Calculated properties

MnInO3 in P63cm | r2SCAN+U | electron mass (in the ab plane) 0.62 m_e | electron mass (along c) 3.1 m_e
CuMnLa₂As₂O₂ in P4̄m2, tetragonal | r²SCAN | mean Bader charge (La) 2.01 e | mean Bader charge (Mn) 0.85 e | mean Bader charge (Cu) 0.12 e | mean Bader charge (As) -1.15 e | mean Bader charge (O) -1.35 e
Ba3MnTa4O15 in P4/mbm | r2SCAN+U shifted to the HSE06 gap | refractive index at long wavelengths 2.20 | electronic permittivity 4.82 | refractive index at 589 nm 2.29 | birefringence at long wavelengths 0.100 | birefringence at 589 nm 0.153 | onset of direct absorption at 1 per μm 3.34 eV
RuV₂B₂ in P4/mbm, tetragonal | r²SCAN | nearest neighbours (B–B) 1.81 Å | nearest neighbours (V–B) 2.25 Å | nearest neighbours (Ru–B) 2.32 Å
Ti2FeNi in P4/mmm | r²SCAN | net magnetic moment 0.09 μB per atom
Al₁₂PdCa₂ in P4/nbm, tetragonal | r²SCAN | nearest neighbours (Pd–Al) 2.55 Å | nearest neighbours (Al–Al) 2.56 Å | nearest neighbours (Ca–Al) 3.17 Å
LaMgNi in Pmma | r²SCAN | mean Bader basin volume (La) 25.5 Å³ | mean Bader basin volume (Mg) 12.2 Å³ | mean Bader basin volume (Ni) 30.0 Å³
MnCsP₄O₁₂ in P2₁, monoclinic | r2SCAN+U shifted to the HSE06 gap | refractive index at 589 nm (along b) 1.60 | refractive index at 589 nm (at 37° from a) 1.63 | refractive index at 589 nm (at 49° from c) 1.67